Calculations on an extra gallium atom in amorphous SiO2 with an OH content of one group per six Si atoms (in charge state +2, EF = (E_VBM + E_CBM)/2, averaged over the most favourable site per cell) with r²SCAN+rVV10 on r²SCAN geometries (remark: not checked against measurements; the glass is a bond-switching model) yield a solution energy with respect to elemental bulk Ga of 3.19 eV and a solution energy with a gas-phase Ga atom as reference of 0.16 eV.

With HSE06 on r²SCAN geometries, we obtain for a Zn atom (bonded to 4 O; 2.95 Å from the defect) at interstitial H (charge -1; as H on metal; nearest metals Ga at 1.6 Å, Zn at 2.1 Å, In at 2.8 Å, Zn at 3.0 Å and Zn at 3.2 Å) in a-In–Ga–Zn–O with cation ratio In:Ga:Zn = 1:2:1 (remark: such values missed their lab check; a learned potential made the glass; usually not the lowest form at this charge) a ⁶⁷Zn quadrupolar coupling constant C_Q of 15.4 MHz.

With r²SCAN+rVV10, we obtain for a 3-atom W cluster on bare GaAs(110) (lowest form found, including any reaction with the surface) (remark: this method missed its lab check; may include a change of the surface itself; an atom lies within the surface; it reacts with the surface, and a lower structure may well be missing) a per-atom dissociation energy of the supported cluster into isolated adatoms of 0.90 eV.

With RPBE on rescaled rev-vdW-DF2 geometries, we obtain for the O/Pt(111) adlayer (10.6 O/nm²) (remark: the same calculation in rev-vdW-DF2 missed its lab check on pure metals; the layer reconstructs the surface, and other reconstructions may be lower) an E_ads per O atom vs. gas-phase H2O − H2, negative when exothermic of 1.82 eV.

With r²SCAN molecular dynamics, we obtain for the recoil ejection of Cl from the surface of copper (110) (clean starting surface, added chlorine coverage 11.2 nm⁻²) (primary knock-on atom Cl in the topmost position, 2 Cl–Cu bonds to the slab, directed along the normal toward vacuum, 0.72 nm² cell, 0 K) (remark: this method missed its lab check on differences between elements' cohesive energies; from the kinematics of one elastic head-on hit from behind, so not a sputtering threshold) a He ion energy required to give the threshold recoil in a head-on elastic collision of 12.6 eV, a Ne ion energy required to give the threshold recoil in a head-on elastic collision of 4.98 eV, an Ar ion energy required to give the threshold recoil in a head-on elastic collision of 4.62 eV, a Kr ion energy required to give the threshold recoil in a head-on elastic collision of 5.52 eV, a Xe ion energy required to give the threshold recoil in a head-on elastic collision of 6.88 eV and a minimum incident electron energy to transfer the threshold recoil energy of 69.7 keV.

With r²SCAN+rVV10, we obtain for the reaction Si-O + NH3 → Si-NH2 + H-O of one molecule with one Si-O bond in low-density non-crystalline SiO2 (averaged over 3 representative bonds) (remark: barely checked against measurements; the glass is a bond-switching model; probably about 0.2 eV too low, to judge by coupled cluster on molecules) a barrier height ΔE‡ relative to the infinitely separated molecule and glass of 1.74 eV.

With rev-vdW-DF2, we obtain for gaseous In2(C7H10F6NO2)2(Me)4 (C7H10F6NO2 has SMILES COCCNCC([O-])(C(F)(F)F)C(F)(F)F) (from the crystal with space group P21/c, 2 formula units per primitive cell) a lowest ω_harm of 7 cm⁻¹.

With r²SCAN on HSE06 geometries, we obtain for substitutional Ta on the Ti site (Ta(Ti)) in rutile (titanium dioxide) (charge 0, spin 1/2, about C2v symmetry, nucleus: O with 3 Ti at 1.86 to 2.03 Å, 2.03 Å from the atom with the most spin, mean of 2 alike, the higher in isotropic coupling's size of 2 such) (remark: the defect's images may have set the spin's place; the sign means little, as η is near 1) an e²qQ/h for ¹⁷O of 1.12 MHz.

With r²SCAN+rVV10, we obtain for P_N in free-standing monolayer β-ZrNCl (remark: a further charge may be stable) a lowest-energy charge state for a mid-gap Fermi level of 0.00 e.

With r2SCAN meta-GGA, we obtain for Y diffusion by exchange with a vacancy in Ti2CN (I4_1/amd, #141) (alloy with ordered site occupancy, diffusing atom at a Ti lattice site, forming a pair with a missing Ti atom) (remark: not checked against measurements) an impurity–vacancy binding energy (positive if attractive) of 0.14 eV.

With rev-vdW-DF2//r²SCAN+rVV10, we obtain for the reaction Ag* + Cl* + Hhfac(g) → Ag(hfac)* + HCl(g) at a top Ag atom (originally bonded to 4 Cl) on (100)-oriented AgCl surface (A = 1.81 nm² per surface cell) (remark: not checked against measurements; includes a rearrangement of the surface; the whole slab distorted, so it may not be the real surface) a ΔE_uptake of the ligand of 0.84 eV.

With r²SCAN-D4/SMD//B3LYP-D4, we obtain for the reaction of NH3 with Al(OH)2(H2O)–NHAl(OH)2(H2O) (model compound for AlN) that cleaves the Al–N linkage in aqueous solution (3 extra explicit H2O, [etchant] = 1 M, incoming ligand coordinates to the metal first) (remark: this method missed its lab check; the metal has fewer neighbors than in many solids, so may react far more easily than its film; the metal may hold too few waters; ωB97M-V's barriers on metals are below measured ones; forms with a further bridge, which can be much lower, were left out) a log10 k (Eyring, per bond, k in s⁻¹, 25 °C, 1 M etchant) of 2.4.

With ωB97M-V/SMD//B3LYP-D4, we obtain for the second saddle point for aqueous scission of the Si-N bond in Si(NH2)(OH)2-N(SiH3)2 by HF in the presence of HCl (silicon nitride cluster model) (3 further explicit waters, etchant at 1 mol/L, its parts already together, associative path; at this point: H transfer) a Wiberg bond order (WBO) of the silicon–nitrogen bond to the leaving group of 0.59, an intrinsic atomic orbital (IAO) charge on the Si center of 1.86 e and an IAO partial charge of the leaving nitrogen atom of -1.21 e.

Calculations on Sb migration by the vacancy mechanism in HfN (Fm-3m) (on Hf's site, paired with a vacancy of Hf, rich limits set by the pure elements or spontaneous vacancies, ignoring other compounds) with RPBE on r²SCAN geometries (remark: the same calculation in r2SCAN missed its lab check; diffusion in real samples may be far faster) yield a diffusion activation energy at the equilibrium vacancy concentration under Hf-rich conditions of 4.57 eV and a diffusion activation energy at the equilibrium vacancy concentration under N-rich conditions of 3.80 eV.

Calculations on an interstitial O atom close to the interface between SiO2 and 4H-SiC(11-20) (7.4 Å into 4H-SiC from interface 2, bonded to 1 C + 2 Si at charge +2 and to 4 Si at charge -2) with HSE06 hybrid DFT (remark: one site in one model; its depth differs with its charge; this method missed its lab check) yield an effective correlation energy U (negative for negative-U behavior), charge state -1 of -1.90 eV.

With r²SCAN on HSE06 geometries, we obtain for substitutional Se on the N site (Se(N)) in wurtzite aluminum nitride (P6_3mc, #186) (charge 0, spin 1/2, about Cs symmetry, nucleus: N with 4 Al at 1.85 to 1.90 Å, 3.25 Å from the atom with the most spin) a ¹⁴N nuclear quadrupole coupling constant of -0.22 MHz and an atomic spin population (Voronoi partitioning) of 0.060 electrons.

With optB88-vdW//rev-vdW-DF2, we obtain for the elementary step HCOOH* + F* ⟶ HCOO* + HF* on F-precovered Ru(0001) at 11.8 F per nm² (lateral cell area: 1.02 nm²) (remark: the same calculation in rev-vdW-DF2 missed its lab check on clean surfaces' barriers; only an estimate, as no saddle converged; it binds differently on the clean surface) a coverage-induced shift of the transition-state energy from its clean-surface value, both relative to the gas phase of 1.62 eV.

Calculations on the reaction H2 → H* + H* (dissociative adsorption) on GaN(10-10) clean surface (lateral cell area of 0.99 nm²) with transition-state theory on ωB97M-V//r²SCAN+rVV10 (remark: r2SCAN+rVV10 missed its lab check on barriers) yield a log10(rate/s⁻¹) per free site from the gas at 1 Torr, 100 °C of 2.1, a log10(rate/s⁻¹) per free site from the gas at 1 Torr, 200 °C of 2.4, a log10(rate/s⁻¹) per free site from the gas at 1 Torr, 300 °C of 2.5 and a log10(rate/s⁻¹) per free site from the gas at 1 Torr, 400 °C of 2.7.

With HSE06 hybrid DFT, we obtain for interstitial Cl in amorphous In-Ga-Zn-O with an In:Ga:Zn atomic ratio of 2:1:1 (at a site where it rests at charge -1 as a chloride ion, with Cl bonded to Zn at 2.42 Å, In at 2.55 Å, Zn at 2.69 Å, Fermi level at the conduction band minimum, against ½Cl2) (remark: a learned potential made the glass; not checked against measurements; one site in one model) an E_form, charge state -1 of -0.93 eV.

With r²SCAN+rVV10, we obtain for the band of the antisymmetric Ru-C stretch of CH bonded to two C and Ru (mixed with the skeletal bend at C bonded to three C and Ru; skeletal bend at CH bonded to two C and Ru; the lower in wavenumber of 2 such; one mode per cell) at the reacting site after the step Ru(EtCp)2 → C14H17Ru* + H* (Ru(EtCp)2 dissociates at a C-H bond of an ethyl's CH3) on Ir(111) with a (2×2) O adlayer at quarter-monolayer coverage in fcc hollows (A_cell = 1.0 nm²) (remark: not checked against measurements; the product may have lower forms) a per-cell infrared absorption intensity for light polarized normal to the surface of 0.3 km/mol.

Calculations on the dissociation of adsorbed AlH(CH3)2 into adsorbed Al(CH3)2 and H on the Br-covered, Al-terminated Al3Ta(110) surface (7.2 Br nm⁻²) (lateral cell area: 1.4 nm²) with harmonic transition-state theory on RPBE//rev-vdW-DF2 (remark: the layer has a lower arrangement that the search missed; the barrier may be too high, as the path starts above the reactants' lowest state; the saddle has no imaginary mode on a rigid slab; the surface itself rearranges; counts from the reactant's rearranged layer; the top may be too high, as its layer is in a higher form than the reactant's; may include a further rebuilding of the surface; any barrier to entering the layer is left out) yield a log10 γ (reaction probability per gas-phase collision with the surface, no blocking by the layer, 300 °C) of -16.5.

Calculations on an S atom (bonded to H and C, and to Zr of the surface; donating an H bond to O) of intact adsorbed BuSH on hydroxylated monoclinic ZrO2(-111) surface (4.5 bridging OH/nm²) (adsorbed at a surface density of 0.75 × 10¹⁴ per cm²) with HSE06 ΔSCF on r²SCAN+rVV10 geometries (remark: not checked against measurements; at best metastable, as a reacted form is lower; a bond of the surface opens) yield a core-level S 2p3/2 binding-energy shift (relative to S bonded to H and C in gaseous BuSH) of -1.44 eV.

With r²SCAN+rVV10, we obtain for the etch step (*Ge)SiBr3 + HBr(g) → *GeH + SiBr4(g) (HBr breaking the last Si-Ge back bond) on Ge(111) with a single hydrogen atom chemisorbed on each first-layer germanium atom (1.25 nm² slab model) (remark: not checked against measurements) a binding energy of the reactant to the surface (negative if bound) of -0.23 eV and an E(separated products) − E(separated reactants) of -0.20 eV.

Calculations on Zn(C2H5)2 adsorbed on the clean (110) surface of IrO2 (molecular adsorption, coverage 0.83 nm⁻²) with r²SCAN+rVV10 (remark: the thin slab distorts; at best metastable, as a reacted form is lower in r2SCAN+rVV10) yield a slab deformation energy of 0.24 eV, an adsorbate distortion energy of 0.58 eV, a ΔE_int of the deformed adsorbate and slab of -3.22 eV and a nonlocal vdW term of the adsorption energy of -0.65 eV.

With LDA on r²SCAN+rVV10 geometries, we obtain for a (10-10) slab in vacuum with 6 cation layers cleaved from bulk wurtzite ZnO (space group P6_3mc) (p(2×1), clean surfaces, 1 Ca on Zn sites per 34 Å², dopants one cation layer below the surface) (remark: not checked against measurements) a solution energy (taking up rock-salt CaO and giving off wurtzite ZnO) of 0.487 eV per Ca and a doping-induced shift of the dopant-side vacuum level relative to the far-side vacuum level of 0.20 eV.

With DFT (PBEsol), we obtain for the band of the O-H stretch of OH bonded to three Mo (one mode per cell) at the reacting site after the step H2O → OH* + H* (H2O dissociates at a bond to H) on half a monolayer of O in threefold-hollow sites on Mo(110), 2×1 (A_cell = 1.1 nm²) (remark: the product may have lower forms) a mean bond distance of the stretching bonds of 0.979 angstrom.

With LAK on r²SCAN geometries, we obtain for an O atom (bonded to 1 In, 2 Ga and 1 Zn; 2.79 Å from the defect) at an O vacancy holding one H (charge -1; as H on metal; the missing O was bonded to 1 In, 1 Ga and 2 Zn; nearest metals Zn at 1.6 Å, Ga at 1.7 Å, Zn at 2.0 Å, In at 2.6 Å and Zn at 3.2 Å) in amorphous In-Ga-Zn oxide (In:Ga:Zn = 4:2:3) (remark: such values missed their lab check; a learned potential made the glass; it may ionize in a larger cell; metals trap two of the electrons, and in HSE06 such forms are almost never as stable as charge +1) a ¹⁷O NMR quadrupolar coupling parameter C_Q of -1.77 MHz.

Calculations on a Mn interstitial (Mn(i)) in tungsten trioxide (P2_1/c, #14) with HSE06 hybrid DFT (remark: a lower state may be missing; a less sure level; less sure for a partly filled d or f shell; an unsure finite-size correction; the host's gap is unsure; this method missed its lab check) yield a (+7/+4) level relative to the valence band maximum of 0.62 eV and a (+7/+4) level's depth below the conduction band minimum of 2.55 eV.

Calculations on gaseous SbCl2(NHtBu)⁺ (doublet, cation of: (tert-butylamido)dichloroantimony) with ωB97X-D3(BJ) (remark: the ion is at best metastable) yield a zero-point vibrational energy of 3.811 eV.

Calculations on a gallium vacancy near the interface of HfO2 with the (110) surface of GaAs (3.3 Å from interface 2 on the GaAs side, lower GaAs (110) abutting HfO2, 4×As coordination) with HISS (remark: one site in one model; the defect moves or rebonds away from this site; the same calculation in HSE06 missed its lab check) yield a (+1/-2) charge transition level above the VBM of GaAs of 0.59 eV.

With r2SCAN meta-GGA, we obtain for a Ga atom (bonded to 5 O; 3.61 Å from the defect) at interstitial H (charge -1; as a hydroxyl; nearest metals Ga at 2.4 Å, In at 2.7 Å, In at 2.8 Å, Ga at 2.8 Å and In at 3.0 Å) in amorphous In-Ga mixed oxide with a molar In-to-Ga ratio of 2:1 (remark: such values missed their lab check; a learned potential made the glass; it may ionize in a larger cell; metals trap two of the electrons, and in HSE06 such forms are almost never as stable as charge +1; the sign means little, as η is near 1) a ⁷¹Ga QCC (C_Q) of 13.5 MHz and an EFG asymmetry parameter η of 0.93.

Calculations on gaseous NI2 (name: nitrogen diiodide) with binary-encounter-Bethe (BEB) theory on Hartree-Fock orbitals with an ωB97M-V threshold (remark: not checked against measurements; its ionization threshold is unsure) yield a total electron-impact ionization cross section Q_ion(10 eV) of 0.108 Å², a total electron-impact ionization cross section Q_ion(12 eV) of 1.23 Å² and a total electron-impact ionization cross section Q_ion(15 eV) of 3.22 Å².